Q: What does PBE give for monoclinic ordered CdS₀.₆Se₀.₄ in Cm, no. 8 (+3% biaxial strain in the (001) plane)?
A: The longest Cd bond length in the first coordination shell is 2.714 angstrom and the lattice strain perpendicular to the (001) planes is -3.667 %.

Q: What does PBE give for orthorhombic Ga₂B₃N₄P in Imm2, no. 44 (on the lattice of Al2B3N4P)?
A: The reciprocal of the direction-averaged inverse hole effective mass is 0.390 m_0.

Task: estimate the MACE-MPA-0 (machine-learned potential) result for Sn4SSeTe2 in C2/m.
Answer: heat of formation -0.36 eV per atom

Q: What does r2SCAN give for trigonal TaSi₂C₃ in P3m1, no. 156 (-1% biaxial strain in the (0001) plane)?
A: The density of electronic states g(E) within roughly 0.2 eV on either side of the Fermi level is 0.360 states/eV per atom.